Calculated properties

Compound; Space group; Theory; Colour CIELAB (L*); Colour CIELAB (a*); Colour CIELAB (b*); Colour CIELAB (C*)
tetragonal Pd7As2Te; I4/mmm; r2SCAN; 76; 3; 7; 8